Simulation summary

We ran r2SCAN on Ge at a Σ = 13 (31$\bar{4}$0)[0001] symmetric tilt GB in hexagonal close-packed Ru (areal solute density 1/0.83 nm⁻²) (remark: not checked against measurements; the host has moments that may be an artifact) and found that its E(solute at its as-cleaved free-surface site) − E(solute on a substitutional site in bulk Ru) is -2.30 eV.
When Pt at the coincidence interface between Ru(0001) and β-Si$_{3}$N$_{4}$(0001) (1 solute per 1.58 nm², 25:3 surface unit cell match, twist angle 30°, Si$_{3}$N$_{4}$ strain 2.6% and 2.6%) is calculated with r2SCAN (remark: not checked against measurements; an idealized interface, with no sites tried inside the Si3N4; the fracture surfaces are metastable), the surface segregation energy, substitutional solute in bulk Ru to the Ru fracture surface, negative if bound is -0.76 eV.